Simulation summary

DFT (PBEsol) predicts that Ru randomly substituted for Cu in copper dialuminide (#140) (concentration 19% on the copper sublattice, 6.2 per 100 sites overall) has a smallest nearest-neighbour separation between ruthenium atoms of 2.52 Å, a smallest separation between any ruthenium atom and its nearest copper neighbour of 2.45 Å, a smallest separation between any ruthenium atom and its nearest aluminum neighbour of 2.48 Å, a smallest nearest-neighbour separation between copper atoms of 2.30 Å, a smallest separation between any copper atom and its nearest aluminum neighbour of 2.50 Å and a smallest nearest-neighbour separation between aluminum atoms of 2.68 Å.